Calculated properties

With DFT (r2SCAN), we obtain for a free-standing 4.09 nm thick (110) film of WSi2 [I4/mmm] (18 atomic layers, 300 K, current along [1-1-1]) (remark: not checked against measurements) a G_ball/W (ΔE_F = -0.2 eV) of 11.9 G₀/nm, a G_ball/W (ΔE_F = -0.1 eV) of 10.2 G₀/nm, a G_ball/W (ΔE_F = +0.1 eV) of 11.6 G₀/nm and a G_ball/W (ΔE_F = +0.2 eV) of 11.0 G₀/nm.
With hybrid DFT (HSE06), we obtain for Mg_Zr in monoclinic zirconia [P2₁/c, no. 14] (net spin 1 μB at charge +1 and 0 μB at charge 0) (remark: the same atoms are lower as another defect; from an extrapolated curve; such values missed their lab check) an energy released on relaxing charge state +1 from the equilibrium geometry of charge state 0 to its own of 1.01 eV and a Huang-Rhys parameter for charge state +1, from the relaxed geometry of charge state 0 of 23.
Calculations on the Be_Al–Si_Al center in aluminum nitride (AlN) (charge +1, spin 1/2, about Cs symmetry, nucleus: Al with 4 N at 1.87 to 1.89 Å, 1.89 Å from the atom with the most spin) with hybrid DFT (HSE06) (remark: the isotropic part lacks core polarization) yield a ²⁷Al isotropic hyperfine coupling constant of -27.5 MHz and a ²⁷Al dipolar hyperfine coupling b (A_∥ = a_iso + 2b) of 1.20 MHz.
With DFT (r2SCAN), we obtain for InAlP₂:Ge (space group P-4m2) with Ge substituting 3.12% of P, [Ge_P] = 6.8×10²⁰ cm⁻³ (ordered alloy, periodic array of neutral dopants, at the undoped r2SCAN lattice, no spin-orbit coupling) (remark: not checked against measurements) a doping-induced shift of the lowest level of the split conduction band edge (minority spin) of 0.005 eV, a spectral weight of the lowest level of the split conduction band edge (minority spin) of 49 %, a minority-spin CB edge shift (doped − undoped), second-lowest split level of 0.045 eV and a minority-spin spectral weight of the second-lowest CBM sublevel of 49 %.
With r2SCAN+rVV10, we obtain for the band of the O-H stretch of hydrogen-bonded OH bonded to two Hf (the higher in wavenumber of 2 such; one mode per cell) at the reacting site after the step N-H* + MoO2Cl2 → N-MoO2Cl* + HCl on aminated monoclinic HfO₂(001) with 3.8 bridging NH₂ and 3.8 bridging OH per nm² (1.1 nm² cell) (remark: such values missed their lab check in r2SCAN+rVV10; the product may have lower forms; rough for a hydrogen-bonded group) a Morse estimate of the anharmonic vibrational wave number of 2618 cm^-1.
Calculations on interstitial Ca (Caᵢ) diffusion in zircon-type ZrSiO₄ (path: the lowest for long-range travel along one line, charge +2) with DFT-PBEsol (remark: not checked against measurements) yield a lowest eigenvalue of the saddle-point elastic dipole tensor relative to the orientation-averaged ground state (positive for lattice expansion) of -2.8 eV, an intermediate principal value of the saddle-point elastic dipole tensor relative to the orientation-averaged ground state (positive = expansive) of -1.0 eV and a largest principal value of the saddle-point elastic dipole tensor relative to the orientationally averaged ground-state dipole tensor (positive for lattice expansion) of 1.4 eV.
Calculations on the band of the twist of CH2 bonded to C and N (mixed with the wag of CH2 bonded to C and N; one mode per cell) at the reacting site after the step (O)2Hf(NEtMe)2* + H2O → (O)2Hf(NEtMe)(OH)* + HNEtMe (earlier: Hf(NEtMe)4 binds at O-H and loses NEtMe as HNEtMe, then the grafted group loses NEtMe as HNEtMe to another O-H) on a-SiO₂ with 4.1 surface OH sites per nm² (1.5 nm² cell) with r2SCAN+rVV10 (remark: one small patch, and a learned potential made the glass; the product may have lower forms) yield a band composition (share of the assigned motion) of 53 %.
With HSE06-D3(BJ)//r2SCAN+rVV10, we obtain for the ligand transfer F* + AlH(CH3)2 → H* + AlF(CH3)2, which hands H to a top Li atom (originally bonded to 5 F) on LiF(100) surface (1.18 nm² cell) (remark: not checked against measurements) an initial-state adsorption energy E_ads (negative values indicate binding) of -1.52 eV.
With DFT (LDA), we obtain for antipolar Pbca-HfO₂ with 12.5% of the host cations replaced by aluminum and 3.12% of the oxygen sites left vacant to compensate (clamped to the polar phase's (111) plane at +2% biaxial strain, in its own lowest orientation, one quasi-random Hf28Al4O62 cell) (remark: not checked against measurements; the monoclinic phase is strongly distorted) an excess energy over the monoclinic thin film of -0.3 meV per formula unit.
With hybrid DFT (HSE06), we obtain for the S_N–V_B center in boron nitride (BN) [F4̄3m, no. 216] (charge +1, spin 1/2, about Cs symmetry, nucleus: S with 3 B at 1.88 to 1.89 Å, part of the defect, 2.37 Å from the atom with the most spin) (remark: may be spin-contaminated; the isotropic part lacks core polarization) an isotropic hyperfine parameter a for ³³S of 61.2 MHz and a ³³S axial hyperfine coupling constant b (where A∥ = a + 2b) of 10.3 MHz.
With HSE06 on r2SCAN geometries, we obtain for an In atom (with a share of the trapped electrons; neighbours O at 2.14, 2.23 and 2.24 Å; nearest metal In at 2.93 Å; 2.0 Å from the defect) at an O vacancy with one H 3.7 Å away (charge -1; as H on metal; the missing O was bonded to 1 In and 2 Ga; the metals nearest to the vacant site are In at 1.5 Å, In at 2.0 Å, In at 2.4 Å, In at 3.3 Å and Ga at 3.3 Å) in amorphous In-Ga oxide (In:Ga = 1:1) (remark: such values missed their lab check, which had only other elements; a learned potential made the glass; it may ionize in a larger cell; metals trap two of the electrons, and in HSE06 such forms are almost never as stable as charge +1) a ¹¹⁵In NMR quadrupolar coupling parameter C_Q of -275 MHz and an electric-field-gradient (EFG) asymmetry η of 0.23.
With rev-vdW-DF2//r2SCAN+rVV10, we obtain for the reaction N-Ta(NMe2)4* + NH3 + NH3 → N-Ta(NH2)(NMe2)3* + HNMe2 + NH3 (co-reactant's ligand exchange; following N-H* + Ta(NMe2)5 → N-Ta(NMe2)4* + HNMe2; the grafted Ta is bonded to one NH of the surface) on (0001) face of β-Si₃N₄ bearing 6.0 NH₂ and 6.0 NH per 100 Å² (1.50 nm² cell) (remark: r2SCAN+rVV10 missed its lab check on barriers) an energy barrier relative to the adsorbed reactants of 0.97 eV, a ΔE‡ relative to separated reactants of 0.54 eV, an E_a,rev, largest minimum-to-saddle rise of 1.20 eV and an overall energy barrier including desorption (largest rise from any state to a subsequent one) of 0.97 eV.